formula, theory, result
"O hopping along Si⁴⁺-O-Si⁴⁺ in amorphous SiO2, model D (across 40: Si-O-Si 142°)", "HSE06 (CP2K, on relaxed structures)", reaction energy of the hop -0.00432 eV; migration barrier 1.57 eV
O/Ni(1 ML)/Cu(111) (ε = -2%), HSE06 (VASP), "ΔE_ads(O, θ = 1/4 ML) -2.34 eV; O adsorption energy (θ = 1/4 → 1/2 ML) -1.38 eV; differential O chemisorption energy (1/2 → 1 ML) 0.762 eV; work function shift at 1/4 ML coverage 0.78 eV"
"a Σ3(112) grain boundary in W with P in hole 1 and O in hole 3 and S for its roomy atom, in a 2-fold cell", PET-MAD (a learned potential), segregation energy per defect -1.97 eV; excess volume per unit grain boundary area 1.56 Å
Σ17(530) W GB (variant 2) with B_i in void 1 plus C_i in void 2, "r²SCAN (our DFT code, on a learned potential's structure, coarse mesh)", segregation energy per defect -3.73 eV; grain-boundary energy γ_GB -1.13 J/m2
O/V(1 ML)/W(110) (ε = -4.5%), PET-MAD (a learned potential), "ΔE_ads(O, θ = 1/4 ML) -6.30 eV; O adsorption energy (θ = 1/4 → 1/2 ML) -5.81 eV; differential O chemisorption energy (1/2 → 1 ML) -4.80 eV; out-of-plane O vibration frequency at 1/4 monolayer 525 cm^-1"
Ru (10-12) GB with C_i (site 3) + O_Ru (tight site), PET-MAD (a learned potential), segregation energy per defect -0.861 eV; grain-boundary energy γ_GB -0.869 J/m2; excess volume per unit grain boundary area 1.20 Å
"Al replacing Ge in layer 2 at an amorphous Ti0.33(Si,Ge)0.67 contact to Si0.5Ge0.5 (sample 4, site 4, nearest neighbours: 1 Ti, 3 Ge, 1 Si)", "PET-MAD (a learned potential, unrelaxed)", bulk-to-site segregation energy -0.562 eV
"Si migration along Si³⁺–O–Si⁴⁺ at the Si(001)/SiO2 interface under +8.0% strain (model A, crossing 28, Si–O–Si angle 167°)", PET-MAD (a learned potential), reaction energy of the hop 3.26 eV; migration barrier 3.26 eV